Relaxed structures from a DFT study of interstitial Ge at the perfect screw dislocation in Ge (Fd-3m)

They can include metastable forms and reference structures, such as a clean host or a free molecule. Learned potentials proposed many of the starting structures, and made any amorphous part.

The defect in the dipole's cell (Ge577), relaxed in r2SCAN:
577
Lattice="21.2816 -19.7002 2.0054 20.7081 19.7002 -2.014 0 0 16.0607" pbc="T T T"
Ge 30.176 10.24 -1.028
Ge 27.848 9.452 -0.797
Ge 13.866 6.908 -0.656
Ge 13.871 9.367 -0.717
Ge 25.523 6.187 -0.59
Ge 16.189 10.21 -0.577
Ge 23.176 10.285 -0.581
Ge 25.49 13.586 -0.623
Ge 18.552 6.14 -0.49
Ge 20.866 6.985 -0.488
Ge 20.857 9.445 -0.528
Ge 16.187 12.671 -0.536
Ge 23.169 12.746 -0.521
Ge 18.502 13.513 -0.467
Ge 18.581 3.683 -0.345
Ge 18.477 15.971 -0.324
Ge 20.783 16.826 -0.31
Ge 20.717 19.281 -0.054
Ge 14.183 -0.475 0.049
Ge 16.439 0.38 -0.031
Ge 23.261 0.441 -0.048
Ge 33.958 0.357 0.032
Ge 40.81 0.409 0.003
Ge 5.84 0.472 0.085
Ge 25.737 -3.659 0.435
Ge 14.111 -2.939 0.374
Ge 5.714 2.921 0.375
Ge 36.067 3.639 0.391
Ge 33.742 2.797 0.503
Ge 28.077 -2.843 0.62
Ge 8.047 3.671 0.632
Ge 11.825 -6.3 0.738
Ge 11.833 -3.88 0.664
Ge 8.046 6.15 0.738
Ge 31.354 6.916 0.821
Ge 30.473 -6.971 0.902
Ge 31.351 9.391 0.921
Ge 30.465 -9.438 0.969
Ge 29.067 3.547 1.021
Ge 10.363 9.416 1.027
Ge 9.473 -6.997 1.07
Ge 29.043 6.056 1.076
Ge 10.361 6.95 1.1
Ge 30.068 -0.288 1.228
Ge 26.678 10.281 1.248
Ge 32.802 -6.211 1.278
Ge 12.705 10.171 1.261
Ge 26.676 12.751 1.329
Ge 32.8 -3.75 1.4
Ge 7.065 -2.777 1.433
Ge 12.75 2.799 1.408
Ge 15.05 6.108 1.401
Ge 24.356 7.004 1.43
Ge 17.362 9.404 1.446
Ge 24.351 9.465 1.404
Ge 26.72 2.852 1.523
Ge 22.037 6.171 1.526
Ge 17.369 6.945 1.492
Ge 19.679 10.246 1.48
Ge 19.67 12.704 1.531
Ge 15.022 13.478 1.47
Ge 21.983 13.547 1.512
Ge 4.751 -3.645 1.555
Ge 35.118 -2.94 1.631
Ge 15.068 3.647 1.551
Ge 10.752 -0.57 1.675
Ge 19.751 2.859 1.698
Ge 22.057 3.712 1.663
Ge 21.952 16.005 1.663
Ge 26.631 0.4 1.937
Ge 17.52 -0.456 2.041
Ge 35.084 -0.492 1.998
Ge 24.362 -0.417 2.014
Ge 2.291 0.441 1.986
Ge 12.968 0.37 1.965
Ge 19.815 0.404 1.988
Ge 37.372 0.378 2.039
Ge 6.976 -0.342 2.114
Ge 20.041 -16.835 2.27
Ge 22.348 -15.982 2.294
Ge 22.219 -3.707 2.318
Ge 17.584 -2.913 2.283
Ge 37.261 2.831 2.345
Ge 22.323 -13.523 2.431
Ge 19.949 -7.003 2.443
Ge 15.278 -3.761 2.384
Ge 24.523 -2.859 2.375
Ge 4.545 3.742 2.388
Ge 17.66 -12.761 2.469
Ge 24.638 -12.682 2.513
Ge 17.647 -10.301 2.522
Ge 19.965 -9.461 2.484
Ge 15.293 -6.22 2.52
Ge 22.263 -6.161 2.459
Ge 15.339 -13.597 2.553
Ge 24.635 -10.221 2.55
Ge 26.958 -6.917 2.641
Ge 10.623 -2.897 2.61
Ge 32.546 3.626 2.644
Ge 12.978 -9.518 2.718
Ge 26.953 -9.376 2.697
Ge 12.98 -7.063 2.731
Ge 29.316 -3.654 2.754
Ge 9.2 3.007 2.766
Ge 32.537 6.098 2.774
Ge 29.304 -6.131 2.851
Ge 9.103 0.596 3.049
Ge 30.177 10.241 2.982
Ge 8.3 -6.137 3.148
Ge 30.179 2.977 3.124
Ge 11.55 6.113 3.179
Ge 27.871 6.926 3.155
Ge 27.859 9.412 3.195
Ge 33.999 -7.084 3.276
Ge 8.315 -3.661 3.276
Ge 11.551 3.642 3.319
Ge 13.872 9.384 3.318
Ge 31.635 -2.892 3.408
Ge 25.533 6.171 3.418
Ge 13.876 6.923 3.374
Ge 16.194 10.211 3.442
Ge 23.172 10.277 3.428
Ge 25.484 13.575 3.376
Ge 29.994 0.578 3.49
Ge 25.552 3.711 3.538
Ge 18.543 6.133 3.523
Ge 20.859 6.979 3.523
Ge 20.853 9.438 3.484
Ge 16.189 12.669 3.485
Ge 23.165 12.737 3.488
Ge 36.291 -3.764 3.626
Ge 3.547 -2.837 3.625
Ge 16.257 2.82 3.62
Ge 18.502 13.515 3.553
Ge 38.597 -2.911 3.714
Ge 23.234 2.886 3.682
Ge 18.569 3.673 3.666
Ge 18.479 15.974 3.698
Ge 20.783 16.828 3.711
Ge 38.58 -0.454 3.98
Ge 3.382 -0.392 3.982
Ge 20.976 -0.426 4.022
Ge 27.812 -0.381 4.028
Ge 16.297 0.372 3.995
Ge 23.252 0.435 3.991
Ge 40.867 0.406 4.01
Ge 20.721 19.282 4.001
Ge 13.98 -0.492 4.102
Ge 33.981 0.379 4.072
Ge 5.639 0.46 4.063
Ge 23.522 -16.805 4.275
Ge 18.866 -16.022 4.313
Ge 18.751 -3.735 4.309
Ge 21.053 -2.88 4.29
Ge 18.782 -6.193 4.443
Ge 14.107 -2.941 4.389
Ge 5.714 2.923 4.391
Ge 36.079 3.649 4.418
Ge 18.837 -13.563 4.455
Ge 25.808 -13.501 4.524
Ge 21.153 -12.719 4.45
Ge 21.14 -10.26 4.495
Ge 16.474 -9.493 4.546
Ge 23.458 -9.42 4.543
Ge 16.468 -7.034 4.516
Ge 23.444 -6.961 4.494
Ge 25.723 -3.66 4.451
Ge 31.81 -0.618 4.498
Ge 14.161 -12.795 4.611
Ge 25.764 -6.121 4.603
Ge 11.775 -3.696 4.64
Ge 28.039 -2.81 4.605
Ge 33.761 2.81 4.558
Ge 28.129 -12.686 4.701
Ge 14.159 -10.339 4.68
Ge 28.13 -10.229 4.721
Ge 11.777 -6.178 4.738
Ge 7.992 3.861 4.688
Ge 8.003 6.281 4.77
Ge 30.474 -6.994 4.924
Ge 31.353 6.946 4.85
Ge 31.355 9.412 4.936
Ge 30.461 -9.453 4.983
Ge 10.368 9.426 5.045
Ge 9.464 -6.987 5.09
Ge 10.358 6.966 5.11
Ge 29.003 3.715 5.233
Ge 29.021 6.175 5.176
Ge 26.672 10.281 5.235
Ge 32.831 -6.312 5.258
Ge 12.699 10.203 5.297
Ge 26.664 12.746 5.33
Ge 32.836 -3.893 5.354
Ge 7.074 -2.817 5.413
Ge 15.05 6.089 5.421
Ge 24.354 7.002 5.434
Ge 24.35 9.462 5.411
Ge 12.761 2.76 5.455
Ge 22.035 6.17 5.534
Ge 17.369 6.938 5.51
Ge 17.364 9.4 5.463
Ge 19.682 10.244 5.495
Ge 19.676 12.705 5.546
Ge 15.021 13.483 5.488
Ge 21.992 13.551 5.525
Ge 4.757 -3.663 5.556
Ge 35.113 -2.939 5.634
Ge 26.686 2.914 5.579
Ge 15.077 3.623 5.575
Ge 9.069 0.551 5.691
Ge 19.75 2.86 5.706
Ge 22.059 3.712 5.67
Ge 21.964 16.011 5.676
Ge 17.526 -0.456 6.006
Ge 35.196 -0.474 5.981
Ge 6.854 -0.389 5.979
Ge 24.406 -0.393 6.036
Ge 19.807 0.405 5.978
Ge 37.456 0.377 6.031
Ge 26.683 0.471 5.986
Ge 12.848 0.325 6.131
Ge 2.305 0.441 6.059
Ge 20.05 -16.84 6.282
Ge 22.355 -15.99 6.306
Ge 22.229 -3.694 6.335
Ge 17.58 -2.911 6.29
Ge 22.33 -13.531 6.446
Ge 15.277 -3.761 6.403
Ge 24.534 -2.839 6.395
Ge 37.283 2.824 6.356
Ge 4.545 3.744 6.401
Ge 17.661 -12.753 6.487
Ge 24.644 -12.69 6.529
Ge 17.649 -10.294 6.54
Ge 19.967 -9.454 6.502
Ge 19.952 -6.996 6.462
Ge 15.297 -6.219 6.528
Ge 22.267 -6.152 6.477
Ge 15.343 -13.592 6.582
Ge 24.632 -10.232 6.566
Ge 26.947 -6.956 6.649
Ge 9.201 2.875 6.634
Ge 12.976 -9.499 6.705
Ge 26.958 -9.42 6.706
Ge 12.976 -7.039 6.696
Ge 29.264 -3.681 6.73
Ge 32.515 3.636 6.67
Ge 10.625 -3.024 6.773
Ge 32.528 6.112 6.796
Ge 29.273 -6.147 6.852
Ge 31.774 -0.67 7.038
Ge 30.172 10.254 7
Ge 10.721 -0.614 7.062
Ge 8.279 -6.136 7.167
Ge 30.177 2.9 7.22
Ge 11.53 6.11 7.187
Ge 27.822 7.053 7.189
Ge 27.833 9.495 7.217
Ge 33.985 -7.043 7.328
Ge 8.275 -3.665 7.321
Ge 31.622 -3.072 7.29
Ge 11.511 3.636 7.303
Ge 13.872 9.366 7.325
Ge 25.515 6.207 7.44
Ge 13.867 6.907 7.382
Ge 23.18 10.284 7.439
Ge 25.493 13.584 7.392
Ge 18.554 6.141 7.54
Ge 20.869 6.984 7.538
Ge 20.861 9.443 7.499
Ge 16.19 10.209 7.457
Ge 16.189 12.67 7.5
Ge 23.172 12.746 7.503
Ge 36.285 -3.76 7.631
Ge 3.567 -2.837 7.63
Ge 16.28 2.826 7.646
Ge 25.518 3.752 7.58
Ge 18.504 13.512 7.566
Ge 38.589 -2.908 7.733
Ge 23.214 2.899 7.704
Ge 18.585 3.683 7.684
Ge 18.478 15.971 7.708
Ge 20.784 16.826 7.722
Ge 33.875 0.313 7.949
Ge 38.554 -0.455 8.018
Ge 3.525 -0.39 8.012
Ge 20.948 -0.418 8.033
Ge 27.794 -0.384 8.043
Ge 16.442 0.381 8.003
Ge 23.236 0.445 7.997
Ge 40.831 0.409 8.037
Ge 20.714 19.281 7.989
Ge 14.185 -0.473 8.081
Ge 5.842 0.474 8.118
Ge 30.013 0.588 8.125
Ge 23.521 -16.802 8.3
Ge 18.879 -16.017 8.326
Ge 18.749 -3.725 8.322
Ge 21.053 -2.872 8.305
Ge 14.112 -2.937 8.405
Ge 5.715 2.923 8.406
Ge 36.072 3.628 8.416
Ge 18.844 -13.56 8.467
Ge 25.813 -13.498 8.549
Ge 21.157 -12.717 8.461
Ge 21.144 -10.259 8.508
Ge 16.463 -7.028 8.533
Ge 23.447 -6.958 8.509
Ge 18.778 -6.184 8.459
Ge 25.735 -3.66 8.461
Ge 33.753 2.762 8.533
Ge 14.151 -12.773 8.627
Ge 16.473 -9.487 8.563
Ge 23.46 -9.417 8.556
Ge 25.766 -6.122 8.609
Ge 28.048 -2.808 8.616
Ge 14.146 -10.305 8.692
Ge 11.834 -3.875 8.695
Ge 8.048 3.673 8.664
Ge 28.125 -12.663 8.77
Ge 28.128 -10.21 8.769
Ge 11.826 -6.294 8.768
Ge 8.048 6.153 8.77
Ge 30.466 -6.974 8.931
Ge 31.355 6.978 8.869
Ge 30.465 -9.44 9
Ge 31.361 9.437 8.954
Ge 9.472 -6.987 9.097
Ge 10.362 6.955 9.132
Ge 10.362 9.423 9.059
Ge 28.978 3.88 9.181
Ge 28.995 6.296 9.165
Ge 32.788 -6.19 9.289
Ge 12.698 10.197 9.291
Ge 26.668 10.315 9.274
Ge 32.781 -3.723 9.402
Ge 12.753 2.8 9.439
Ge 15.053 6.108 9.434
Ge 24.348 9.483 9.433
Ge 26.672 12.773 9.354
Ge 7.066 -2.777 9.461
Ge 17.373 6.945 9.523
Ge 24.348 7.026 9.458
Ge 17.365 9.405 9.478
Ge 19.684 10.245 9.51
Ge 15.015 13.488 9.498
Ge 21.987 13.545 9.541
Ge 4.753 -3.646 9.578
Ge 35.11 -2.939 9.643
Ge 26.707 2.936 9.574
Ge 15.071 3.646 9.583
Ge 22.035 6.176 9.556
Ge 19.673 12.703 9.563
Ge 10.753 -0.567 9.703
Ge 19.752 2.862 9.73
Ge 22.056 3.717 9.698
Ge 21.953 16.003 9.694
Ge 35.031 -0.491 9.958
Ge 24.39 -0.378 10.041
Ge 2.29 0.44 10.024
Ge 12.968 0.371 9.996
Ge 19.819 0.409 10.03
Ge 37.337 0.376 10.028
Ge 26.656 0.486 10.004
Ge 17.525 -0.452 10.077
Ge 6.978 -0.342 10.145
Ge 20.053 -16.835 10.299
Ge 22.355 -15.979 10.324
Ge 22.236 -3.688 10.348
Ge 17.591 -2.908 10.316
Ge 15.284 -3.753 10.415
Ge 24.54 -2.825 10.4
Ge 37.276 2.829 10.363
Ge 4.546 3.745 10.421
Ge 22.327 -13.52 10.462
Ge 17.661 -12.761 10.498
Ge 24.64 -12.679 10.543
Ge 19.968 -9.455 10.514
Ge 19.956 -6.995 10.474
Ge 22.271 -6.147 10.49
Ge 15.34 -13.603 10.582
Ge 17.65 -10.299 10.553
Ge 24.637 -10.218 10.581
Ge 15.3 -6.209 10.551
Ge 10.625 -2.892 10.641
Ge 30.119 0.643 10.644
Ge 32.55 3.659 10.644
Ge 26.952 -9.371 10.727
Ge 26.954 -6.911 10.668
Ge 12.987 -9.492 10.751
Ge 12.988 -7.043 10.762
Ge 29.297 -3.64 10.751
Ge 9.201 3.008 10.797
Ge 32.553 6.125 10.797
Ge 29.292 -6.115 10.866
Ge 30.18 10.268 11.022
Ge 9.104 0.597 11.08
Ge 30.182 3.034 11.087
Ge 8.301 -6.129 11.178
Ge 11.551 6.116 11.209
Ge 27.829 7.064 11.224
Ge 27.838 9.508 11.249
Ge 33.982 -7.048 11.303
Ge 8.316 -3.655 11.306
Ge 11.552 3.644 11.35
Ge 13.869 9.395 11.342
Ge 31.602 -2.844 11.376
Ge 13.875 6.931 11.401
Ge 25.486 13.574 11.415
Ge 25.519 6.22 11.455
Ge 20.854 9.44 11.516
Ge 16.193 10.218 11.471
Ge 23.173 10.28 11.463
Ge 16.184 12.678 11.513
Ge 23.166 12.739 11.521
Ge 36.282 -3.752 11.647
Ge 25.532 3.766 11.573
Ge 18.544 6.134 11.555
Ge 20.86 6.981 11.556
Ge 18.5 13.518 11.581
Ge 38.588 -2.906 11.741
Ge 3.55 -2.843 11.655
Ge 16.259 2.82 11.651
Ge 23.232 2.903 11.722
Ge 18.57 3.674 11.699
Ge 18.472 15.978 11.725
Ge 20.778 16.828 11.74
Ge 3.383 -0.397 12.015
Ge 38.524 -0.449 12.001
Ge 28.093 -0.287 11.952
Ge 16.299 0.374 12.028
Ge 23.284 0.45 12.029
Ge 40.829 0.406 12.039
Ge 20.7 19.283 12.025
Ge 13.982 -0.488 12.133
Ge 31.704 -0.45 12.073
Ge 21.002 -0.414 12.059
Ge 33.958 0.392 12.052
Ge 5.639 0.459 12.095
Ge 23.524 -16.805 12.308
Ge 18.875 -16.02 12.336
Ge 18.765 -3.726 12.341
Ge 21.07 -2.869 12.324
Ge 14.11 -2.936 12.419
Ge 5.714 2.923 12.422
Ge 36.098 3.661 12.424
Ge 18.843 -13.56 12.482
Ge 21.157 -12.712 12.479
Ge 21.147 -10.25 12.525
Ge 16.477 -7.023 12.546
Ge 23.461 -6.94 12.524
Ge 18.791 -6.183 12.474
Ge 25.759 -3.61 12.474
Ge 33.79 2.824 12.538
Ge 25.811 -13.497 12.555
Ge 14.173 -12.776 12.634
Ge 16.484 -9.482 12.576
Ge 23.466 -9.405 12.572
Ge 25.78 -6.084 12.629
Ge 28.082 -2.738 12.612
Ge 28.132 -12.679 12.733
Ge 14.169 -10.323 12.708
Ge 11.778 -3.686 12.671
Ge 7.992 3.862 12.718
Ge 28.133 -10.219 12.751
Ge 11.782 -6.164 12.77
Ge 8.003 6.283 12.799
Ge 30.468 -6.968 12.945
Ge 31.373 6.961 12.877
Ge 30.462 -9.434 13.012
Ge 31.366 9.422 12.964
Ge 9.469 -6.967 13.125
Ge 10.358 6.973 13.138
Ge 10.367 9.435 13.071
Ge 29.027 3.794 13.177
Ge 29.028 6.231 13.164
Ge 32.811 -6.243 13.28
Ge 32.816 -3.803 13.345
Ge 12.695 10.221 13.317
Ge 26.666 10.297 13.305
Ge 7.075 -2.818 13.446
Ge 15.05 6.09 13.447
Ge 26.662 12.757 13.384
Ge 12.761 2.761 13.486
Ge 17.368 6.939 13.54
Ge 24.348 7.013 13.48
Ge 17.363 9.402 13.491
Ge 24.345 9.471 13.454
Ge 19.682 10.246 13.526
Ge 15.015 13.493 13.517
Ge 4.758 -3.664 13.591
Ge 26.726 2.963 13.575
Ge 15.076 3.624 13.603
Ge 22.033 6.174 13.571
Ge 19.675 12.706 13.575
Ge 21.992 13.551 13.557
Ge 35.107 -2.925 13.659
Ge 9.07 0.551 13.721
Ge 19.749 2.862 13.74
Ge 22.054 3.716 13.707
Ge 21.962 16.011 13.706
Ge 26.828 0.511 13.927
Ge 17.533 -0.454 14.037
Ge 35.107 -0.468 14.007
Ge 6.856 -0.389 14.009
Ge 19.816 0.407 14.008
Ge 24.5 -0.352 14.065
Ge 30.195 0.215 14.058
Ge 2.293 0.437 14.087
Ge 37.389 0.379 14.065
Ge 12.846 0.325 14.162
Ge 20.045 -16.839 14.313
Ge 22.352 -15.99 14.337
Ge 17.584 -2.907 14.319
Ge 15.281 -3.757 14.433
Ge 22.255 -3.677 14.368
Ge 24.563 -2.806 14.421
Ge 37.267 2.83 14.383
Ge 4.542 3.742 14.431
Ge 22.33 -13.529 14.476
Ge 17.669 -12.745 14.513
Ge 19.974 -9.445 14.532
Ge 19.964 -6.986 14.493
Ge 22.28 -6.138 14.507
Ge 15.355 -13.583 14.602
Ge 24.645 -12.685 14.559
Ge 17.657 -10.286 14.569
Ge 24.637 -10.224 14.595
Ge 15.302 -6.213 14.557
Ge 32.559 3.621 14.628
Ge 12.985 -9.488 14.734
Ge 26.963 -9.407 14.736
Ge 12.981 -7.031 14.726
Ge 26.957 -6.937 14.676
Ge 9.201 2.875 14.663
Ge 29.284 -3.64 14.75
Ge 10.625 -3.023 14.805
Ge 32.549 6.093 14.814
Ge 29.283 -6.121 14.884
Ge 30.288 2.669 14.895
Ge 10.72 -0.613 15.095
Ge 8.28 -6.133 15.205
Ge 11.529 6.111 15.214
Ge 27.847 6.991 15.23
Ge 33.974 -7.018 15.343
Ge 31.644 -3.07 15.343
Ge 11.51 3.637 15.332
Ge 8.276 -3.662 15.356
Ge 25.536 3.728 15.598
Ge 36.276 -3.748 15.662
Ge 3.567 -2.84 15.663
Ge 31.796 -0.67 15.694
Ge 16.277 2.826 15.676
Ge 23.223 2.896 15.732
Ge 38.583 -2.904 15.762
Ge 3.523 -0.391 16.038
Ge 38.524 -0.45 16.044
Ge 20.964 -0.42 16.057
Ge 27.949 -0.392 16.09
Ge 23.517 -16.804 16.331
Ge 21.057 -2.874 16.332
Ge 18.869 -16.019 16.356
Ge 18.752 -3.724 16.351
Ge 18.84 -13.561 16.496
Ge 21.155 -12.718 16.491
Ge 21.144 -10.258 16.537
Ge 23.451 -6.956 16.539
Ge 18.78 -6.183 16.487
Ge 25.812 -13.499 16.578
Ge 14.161 -12.771 16.647
Ge 16.476 -9.485 16.592
Ge 23.462 -9.417 16.586
Ge 16.465 -7.027 16.563
Ge 25.775 -6.123 16.641
Ge 14.152 -10.305 16.719
Ge 28.125 -12.663 16.799
Ge 28.129 -10.208 16.797
